Computed values

When Ti2NbNi (Cmmm) is calculated with HSE06, the electronic density of states near the Fermi level (within about 0.4 eV) is 0.817 states/eV per atom.

We ran PBEsol on Sc4SiO8 (C2/m) and found that its compression modulus is 159 GPa.

When the Ru-Pt-Ni-Al compound RuPt2NiAl4 (Cmmm) is calculated with PBEsol, the average volume per atom is 13.3 Å³/atom.

We ran SevenNet-l3i5 (machine-learned potential) on TiAgKRbOF5 (Imm2) and found that its lowest optical phonon frequency at Γ (imaginary shown as negative) is -66.59 1/cm.

We ran PBEsol on CsRb2TlCl4 (cesium rubidium thallium chloride) (P2/m) and found that its elastic Debye temperature θD is 145.2 K.

We ran PBEsol on WTiC2 (tungsten titanium carbide) (Amm2) and found that its lowest optical phonon frequency at Γ (imaginary shown as negative) is 145.8 1/cm, its EPC constant λ is 0.587 and its electron mean free path at 300 K is 2.549 nm.

When ScSb2SeS3Br (Cm) is calculated with HSE06 (remark: doubtful: it includes the strain energy of another functional's geometry), the energy relative to the composition-weighted average of ScSb2S4Br and ScSb2Se4Br in their C2/m forms is -6.168 meV atom⁻¹.

We ran PBEsol on the Ag-Ir-Cu compound AgIrCu (P4/nmm) (remark: without LO-TO splitting) and found that its top zone-centre optical mode is 249 1/cm.

We ran rMS-RPBEl on Cu3AsS4 (P-43m) ((001) in-plane biaxial strain of +1.6%) and found that its electronic density of states near the Fermi level (within about 0.2 eV) is 0.334 states/eV per atom, its total energy per atom referenced to zero strain is 2.398 meV atom⁻¹ and its direction-averaged in-plane stress σip (positive for tension) is 1.632 GPa.

When YCuSe2 (P2/m) is calculated with PET-OMat-S (machine-learned potential), the lowest optical phonon frequency at Γ (imaginary shown as negative) is 70.71 1/cm, the direction-averaged lattice contribution to the thermal conductivity at 300 K is 2.042 W m-1 K-1 and the mean phonon thermal conductivity κph at 300 K, excluding phonon-isotope scattering is 2.051 W m-1 K-1.

When Hf3Ru2Cu (P4/mmm) is calculated with PET-OMat-S (machine-learned potential), the lowest optical phonon frequency at Γ (imaginary shown as negative) is 66.74 1/cm.

We ran optB88-vdW on CdHgS2 (I-42d) and found that its average volume per atom is 26.8 Å³/atom.